DFT results

crystal	space group	method	remark	mean electron effective mass [m_e]
GaAlB2N4	Amm2, #38	rMGGAC	-	0.47
CdZn3Se3Te	Cm, #8	rev-vdW-DF2	doubtful: the gap is so narrow that the bands may be inverted	0.06
Cu2Ga2STe3	C2, #5	r²SCAN	-	0.10
Ba2Sn3PbO6	P1, #1	GGA-PBEsol	-	0.71